{"compound": "MgPt₂Al", "space_group": "I4/mmm, No. 139", "method": "HSE03+SOC", "calculated VBM–CBM gap [eV]": 0.00}
{"compound": "SrGaP", "space_group": "Pnma, No. 62", "method": "HISS+SOC", "calculated VBM–CBM gap [eV]": 0.00}